Simulation summary

HSE06@PBE predicts that a (112̄0)-oriented ferroelectric LiNbO₃ surface (slab thickness = 10.4 Å) has an ionization potential (IP) of 7.84 eV.

PET-MAD-S 1.6 (machine-learned potential) predicts that a (001)-oriented α-cristobalite GeO₂ surface (No. 92) (slab thickness = 9.0 Å) has a surface energy σ of 1.66 J/m2.

HSE06@PBE predicts that rhombohedral InSe has a calculated VBM–CBM gap of 0.87 eV. In experiments on InSe (R3m), the band gap is 1.32 eV (rhombohedral, indirect).

DFT-r2SCAN gives neutral germanium on the silicon site (next to 4 Si) in ordered Ge₀.₂₅Si₀.₇₅ (No. 115) (32-atom host supercell, Ge-rich regime) (remark: doubtful: it includes the strain energy of another functional's geometry) an energy of formation of 0.06 eV.

rVV10 predicts that a neutral Te vacancy (site 3 of 5) in Mo4Se3Te5 (Cm) (24-atom cell) has a calculated HOMO-LUMO gap of 0.124 eV.

PBE+D3 predicts that a freestanding sheet of In₃GaSe₃S (No. 6) (2-layer) (remark: doubtful) has an ionization potential (IP) of 5.72 eV.

WC predicts that a (110) thin film of PtAl₂ (about 8 Å thick, with indium in place of the outermost aluminum) has a DOS within ~0.2 eV of E_F of 0.455 states/eV per atom.

DFT-r2SCAN predicts that the (110) surface of TiNbRu2 (P4/mmm) (8.6 Å film) (remark: doubtful) has a DOS within ~0.2 eV of E_F of 0.709 states/eV per atom.